Simulation summary

crystal; symmetry; theory; remark; ΔH_mix relative to Ta3Li2 (I4/mmm) and W3Li2 (I4/mmm) [meV atom⁻¹]
Ta3W3Li4; Amm2; HISS; doubtful: the cell and its end members may not have kept one structure; 46.46